Simulation summary

PrRe4Si2 (Cmmm)
functional: r2SCAN
elastic stiffness C44: 128 GPa
elastic stiffness C55: 151 GPa
elastic stiffness C66: 131 GPa

Ba2Pd5Sb4 (Fmmm)
functional: r2SCAN+rVV10
resistivity × MFP, worst axis: 32.5 ×10⁻¹⁶ Ω m²